P-type conduction in LaAuTeS in #166 was studied in r²SCAN with spin–orbit coupling (remark: The undoped crystal's own electrons and holes change the coefficient by 10 μV/K or more up to 10¹⁹ per cm³ at 300 K, up to 10²⁰ at 600 K and up to 10²⁰ at 900 K, and the second set's often at heavier doping and lower temperature too. Those values, of which some even have their sign reversed, hang on the gap, and on giving electrons and holes the same relaxation time. r2SCAN can close a real gap), where its Seebeck coefficient at 300 K (doping 1e+18 per cm³) equals -23 μV/K, its Seebeck coefficient at 300 K (doping 1e+19 per cm³) equals 55 μV/K, its Seebeck coefficient at 300 K (doping 1e+20 per cm³) equals 59 μV/K and its Seebeck coefficient at 300 K (doping 1e+21 per cm³) equals 23 μV/K.
Within r²SCAN+rVV10 and r²SCAN, CdZnTe₂ in #156 is found to have an elastic constant (C11) of 68.5 GPa, an elastic constant (C12) of 35.3 GPa, an elastic constant (C13) of 29.3 GPa, an elastic constant (C33) of 89.8 GPa, an elastic constant (C44) of 14.3 GPa and an elastic constant (C14) of 0.3 GPa.